DFT results

Crystal & System & Method & Remark & Initial-state Zr 3d binding-energy shift from the perfect crystal (one atom 3.0 Å from the defect's centre) [eV] & Initial-state Zr 3d binding-energy shift from the perfect crystal (one atom 3.1 Å from the defect's centre) [eV] & Initial-state Zr 3d binding-energy shift from the perfect crystal (one atom 3.5 Å from the defect's centre) [eV] & Initial-state Zr 3d binding-energy shift from the perfect crystal (one atom 4.4 Å from the defect's centre) [eV] \\
\hline
monoclinic ZrO2 & complex of Hf on the Zr site and Cl on the O site, net charge +1, at the O lattice position having 3 Zr atoms 2.05 to 2.16 Å away & r2SCAN & such values missed their lab check, which had only other elements & 0.40 & 0.20 & 0.22 & 0.26 \\